Computed values

NbO$_5$Ta (100) (Pmn2$_1$, #31), 9.5 Å film; HSE06@PBE; theoretical band gap 4.08 eV
S$_4$SnTi (C2/m, #12), sheet, 1 layer; PBE+D3(BJ); mean distance to the nearest neighbour 2.473 Å; height between the outermost atoms 2.923 Å; lattice constant a 3.516 Å; lattice constant b 6.216 Å
wurtz-stannite CdLi$_2$S$_4$Sn, selenium at the sulfur position (site 2 of 3), 1 in 16; GGA-PBE; substitution energy 0.19 eV
AlCo (100) (Pmmn, #59), 9.4 Å film; GGA-PBE; theoretical band gap 0.00 eV; vs experiment: bulk AlCo (Pm-3m): band gap 0 eV (metallic, no gap)
WMoSi4 (Cmmm), (100) surface, 9.1 Å film; GGA-PBE; density of states within about 0.2 eV of the Fermi level 0.483 states/eV per atom
VWGe2Si2 (Amm2), neutral V-on-W antisite, 36-atom cell; GGA-PBE; density of states within about 0.4 eV of the Fermi level 0.370 states/eV per atom
ordered In$_{0.25}$Ga$_{0.5}$Al$_{0.25}$As (P3m1, #156), neutral arsenic vacancy (next to 1 Al and 3 Ga), 32-atom cell, from the pure elements; PET-OMat-S (machine-learned potential); formation energy 2.93 eV
NaH (Fm-3m), (001) surface, 12.0 Å film; HSE06@PBE; theoretical smallest direct gap 4.865 eV